ZrO2:(La,H) in the polar Pca2₁ phase, 3.12% cation-site La and 1.56% anion-site H (no applied stress, one SQS realization with cell contents Zr31LaO63H) was studied in r2SCAN+rVV10, where its effective coordination number around La equals 7.0, its mean interatomic distance from La to its bonded neighbors equals 2.365 Å, its effective coordination number around Zr equals 6.7, its mean interatomic distance from Zr to its bonded neighbors equals 2.146 Å, its effective coordination number around O equals 3.4 and its mean interatomic distance from O to its bonded neighbors equals 2.148 Å.

Within r2SCAN+rVV10, polar orthorhombic (Pca21) ZrO2 with La on 3.12% of the cation sites and V on 3.12% of the cation sites (stress-free, one quasi-random Zr30LaVO64 cell) is found to have an effective coordination number around La of 6.8, a mean interatomic distance from La to its bonded neighbors of 2.370 Å, an effective coordination number around Zr of 6.5, a mean interatomic distance from Zr to its bonded neighbors of 2.141 Å, an effective coordination number around V of 4.7 and a mean interatomic distance from V to its bonded neighbors of 1.843 Å.

antipolar orthorhombic (Pbca) HfO2 with La on 6.25% of the cation sites and compensating vacancies on 1.56% of the O sites (clamped to the polar phase's (001) plane at +1% biaxial strain, in its own lowest orientation, one quasi-random Hf30La2O63 cell) was studied in r2SCAN+rVV10, where its effective coordination number around La equals 6.5, its mean interatomic distance from La to its bonded neighbors equals 2.390 Å, its effective coordination number around Hf equals 6.7, its mean interatomic distance from Hf to its bonded neighbors equals 2.137 Å, its effective coordination number around O equals 3.4 and its mean interatomic distance from O to its bonded neighbors equals 2.141 Å.

orthorhombic Pca2_1 ZrO2 with La and Sc on 3.12% and 3.12% of the cation sites and compensating V_O on 1.56% of the O sites (no applied stress, one SQS realization with cell contents Zr30LaScO63) was studied in r2SCAN+rVV10, where its effective coordination number around La equals 6.3, its mean interatomic distance from La to its bonded neighbors equals 2.398 Å, its effective coordination number around Zr equals 6.6, its mean interatomic distance from Zr to its bonded neighbors equals 2.143 Å, its effective coordination number around Sc equals 6.7 and its mean interatomic distance from Sc to its bonded neighbors equals 2.172 Å.